r2SCAN meta-GGA run on MnIr2Zn [No. 225] finished: maximum local moment m_max = 3.49 Bohr magnetons, magnetisation μ0M = 0.00 T, modulus of the electron spin polarization P(EF) = 0.0 %, lowest energy among non-FM spin configurations, referenced to FM = -126.1 meV per magnetic atom
HSE06 hybrid DFT run on Lu3AlO6 [No. 14] finished: magnetization M = 0.00 μB per atom
r2SCAN+U run on MgFeF6 [No. 15] (remark: the magnetic order is undecided) finished: maximum local moment m_max = 3.32 Bohr magnetons, magnetisation μ0M = 0.00 T, lowest energy among non-FM spin configurations, referenced to FM = -1 meV per magnetic atom
r2SCAN meta-GGA run on Rb3SbO4 [No. 121] finished: calculated density = 4.00 g/cm³, cohesive energy = 3.67 eV/atom
r2SCAN meta-GGA run on Gd5Mo2O12 [No. 12] finished: enthalpy of formation = -3.27 eV/atom
r2SCAN meta-GGA run on LiCrVF6 [P-31c] finished: magnetization M = 0.67 μB per atom
r2SCAN+U+rVV10 run on MoCl5 [No. 52] finished: calculated density = 3.06 g/cm³, E_compound − E_competing phases = 19 meV/atom [experiment: MoCl5 (monoclinic, C2/m): density = 2.93 g/cm³ (298 K)]
r2SCAN meta-GGA run on LuRhSn [No. 62] finished: enthalpy of formation = -0.90 eV/atom
PBE0 run on Ba2Mg(CO3)2(C2O4) [No. 2] finished: calculated bandgap energy = 5.66 eV
r2SCAN+rVV10 run on TlEuSe2 [No. 166] finished: calculated density = 7.26 g/cm³, E_compound − E_competing phases = 22 meV/atom, cohesive energy = 3.90 eV/atom, DOS(EF) = 0.74 per eV per atom
r2SCAN+U run on Sr2NiPtO6 [C2/m] finished: volume per atom = 12.2 Å³/atom
r2SCAN+U run on Mn2FeO6 [No. 14] finished: magnetization M = 0.00 μB per atom
r2SCAN meta-GGA run on Mg2FeGeO6 [No. 9] finished: enthalpy of formation = -2.15 eV/atom
HSE06 hybrid DFT run on LiAlH4 [No. 152] finished: calculated smallest valence-to-conduction band separation at the same k-point = 6.77 eV
an estimate of Eu²⁺'s light (r2SCAN+U ΔSCF and a learned potential's force constants) run on CaLu2O2F4 [No. 164] finished: predicted Stokes shift ΔS for Eu²⁺ = 0.18 eV, estimated Eu(II) PL linewidth at T = 300 K = 172 meV
r2SCAN+D4 run on NO [No. 63] finished: enthalpy of formation = 0.32 eV/atom
r2SCAN meta-GGA run on ZnFe3O6 [No. 146] finished: enthalpy of formation = -1.56 eV/atom
r2SCAN meta-GGA run on Li3MnSb2 [No. 72] finished: enthalpy of formation = -0.53 eV/atom
r2SCAN meta-GGA run on LiEuH3 [Pm-3m] finished: modulus of rigidity = 53 GPa, Young's modulus = 116 GPa
r2SCAN meta-GGA run on NiSn3S6 [C2/m] finished: maximum local moment m_max = 1.33 Bohr magnetons, magnetisation μ0M = 0.00 T, lowest energy among non-FM spin configurations, referenced to FM = -78 meV per magnetic atom
r2SCAN+rVV10 run on Li5MgSnSb [R3m] finished: calculated density = 3.38 g/cm³, cohesive energy = 2.57 eV/atom
r2SCAN meta-GGA run on Ba2SnTcO6 [No. 123] finished: maximum local moment m_max = 1.58 Bohr magnetons, magnetisation μ0M = 0.00 T, lowest energy among non-FM spin configurations, referenced to FM = -267 meV per magnetic atom
r2SCAN meta-GGA run on La3Pt4Si4 [No. 71] finished: volume per atom = 20.4 Å³/atom
r2SCAN meta-GGA run on CaIn2P2 [P63/mmc] finished: enthalpy of formation = -0.78 eV/atom